Simulation summary

GGA-PBEsol predicts that a (101)-oriented surface of strontium zinc arsenide SrZn<sub>2</sub>As<sub>2</sub> (I4/mmm, tetragonal) (t<sub>film</sub> = 11.5 Å) has a valence band maximum below the vacuum level of 4.52 eV.